First-principles data

Task: estimate the rev-vdW-DF2 result for PbSn₃O₄ (Cm, no. 8) (at 2 GPa).
Answer: distance from Sn to its farthest first-shell neighbor 2.462 angstrom and relative change in volume ΔV/V_0 -5.966 %

Task: estimate the rev-vdW-DF2 result for Sn₇ZnO₈ (Cm, no. 8) (-1% uniaxial deformation along [100]).
Answer: distance from Sn to its farthest first-shell neighbor 2.403 angstrom and mean strain normal to the load axis 0.216 %

Q: What does DFT-PBEsol give for ordered Sn₀.₂₅Si₀.₇₅ (Fmm2, no. 42) (+0.75% equibiaxial strain in (010))?
A: The distance from Sn to its farthest first-shell neighbor is 2.624 angstrom and the strain along the (010) plane normal is -0.691 %.

Q: What does DFT-PBEsol give for Ni₃Sn₂Bi₂ (C2/m, no. 12) (+1.5% equibiaxial strain in (001))?
A: The distance from Sn to its farthest first-shell neighbor is 2.765 angstrom and the strain along the (001) plane normal is -1.468 %.

Q: What does DFT-PBEsol give for Fe4SnGe7 (Amm2) (+2% biaxial strain in the (100) plane)?
A: The distance from Sn to its farthest first-shell neighbor is 3.225 angstrom and the strain along the (100) plane normal is -0.939 %.

Task: estimate the DFT-PBEsol result for ordered Sn₀.₅Ge₀.₅O₂ (Cmmm, no. 65) (+1% equibiaxial strain in (001)).
Answer: distance from Sn to its farthest first-shell neighbor 2.100 angstrom and strain along the (001) plane normal -0.665 %

Q: What does DFT (r2SCAN) give for Si₃Ge₂Sn (Imm2, no. 44)?
A: The distance from Sn to its farthest first-shell neighbor is 2.591 angstrom.

Q: What does DFT-PBEsol give for K₂BaSnO₄ (C2/m, no. 12) (+3.6% equibiaxial strain in (100))?
A: The distance from Sn to its farthest first-shell neighbor is 2.275 angstrom and the strain along the (100) plane normal is -1.520 %.

Q: What does DFT-PBEsol give for ordered Sn₀.₅Si₀.₅O₂ (C2/m, no. 12) (-1% equibiaxial strain in (100))?
A: The distance from Sn to its farthest first-shell neighbor is 1.937 angstrom and the strain along the (100) plane normal is 0.651 %.

Q: What does DFT-PBEsol give for SnSi5 (Imm2) (-2% biaxial strain in the (001) plane)?
A: The distance from Sn to its farthest first-shell neighbor is 2.571 angstrom and the strain along the (001) plane normal is 1.649 %.

Q: What does DFT-PBEsol give for GeSi₄C₄Sn (Imm2, no. 44)?
A: The distance from Sn to its farthest first-shell neighbor is 2.152 angstrom.

Task: estimate the DFT-PBE result for CuSn₄ (Ccce, no. 68) (-1% equibiaxial strain in (001)).
Answer: distance from Sn to its farthest first-shell neighbor 3.369 angstrom and strain along the (001) plane normal 0.743 %

Q: What does DFT (r2SCAN) give for ordered PdSn₀.₅Ge₀.₅ (Pmn2₁, no. 31) (-1% uniaxial deformation along [100])?
A: The distance from Sn to its farthest first-shell neighbor is 3.132 angstrom and the mean strain normal to the load axis is 0.410 %.

Q: What does DFT-PBE give for Ag₅CuSn₂ (Pm, no. 6) (-3% uniaxial deformation along [100])?
A: The distance from Sn to its farthest first-shell neighbor is 3.188 angstrom and the mean strain normal to the load axis is 1.245 %.

Q: What does DFT-PBE give for BaCu₂SnSe₄ (CBTSe) (Ama2, no. 40) (-2% equibiaxial strain in (001))?
A: The distance from Sn to its farthest first-shell neighbor is 2.598 angstrom and the strain along the (001) plane normal is 1.288 %.

Q: What does DFT (LDA) give for ordered Sn₀.₁₂₅Si₀.₈₇₅ (P2₁/m, no. 11) (+1.6% uniaxial deformation along [001])?
A: The distance from Sn to its farthest first-shell neighbor is 2.688 angstrom and the mean strain normal to the load axis is -0.434 %.